At the HSE06 level, YbPdAu4 in #216 (remark: doubtful) shows a density of states within about 0.2 eV of the Fermi level of 0.188 states/eV per atom.

At the HSE06 level, Li2Cu in #139 (fixed Ag2Cu cell) shows a density of states within about 0.2 eV of the Fermi level of 0.347 states/eV per atom and a mean Fermi velocity of 7.774 10⁵ m/s.